Simulation summary

PBE predicts that a neutral Zn-on-Te antisite in ZnTe (I-4m2) (under +1.2% of biaxial strain in the (001) plane, 32-atom cell) has a calculated largest spacing between adjacent energy levels near the Fermi level of 0.644 eV and a calculated energy gap between occupied and unoccupied states of 0.000 eV. As measured, undoped ZnTe (F-43m) has a band gap of 2.26 eV (298 K).
PBEsol predicts that a neutral Sb-on-As antisite in Al2AsSb (P-4m2) (32-atom cell) has a calculated largest spacing between adjacent energy levels near the Fermi level of 0.691 eV and a calculated energy gap between occupied and unoccupied states of 0.691 eV.